| crystal | system | functional | remark | P-As bond length (3 nearest As atoms) [angstrom] | P–As bond-stretching force constant (3 nearest As neighbours) [eV/Å²] | P–As distance (4th nearest As atom) [angstrom] | bond-stretching force constant k between P and its 4th closest As atom [eV/Å²] |
|---|---|---|---|---|---|---|---|
| GaAs | P atom occupying a Ga lattice site (P(Ga)), charge state +1, 1 unpaired electron | PBEsol | from a small supercell, whose images affect the defect strongly | 2.44 | 3.5 | 2.46 | 4.0 |